DFT results

* In2Sn2O6IBr (Fmmm): DFT-PBE formation energy -0.76 eV per atom
* Sr3P4 (Fdd2): DFT (r2SCAN) formation energy -1.14 eV per atom
* Sc2ZnSnO6 (R3): DFT (r2SCAN) (remark: doubtful: it includes the strain energy of another functional's geometry) formation energy -2.80 eV per atom
* GeSnO4 (Cmmm): DFT (LDA) formation energy -1.88 eV per atom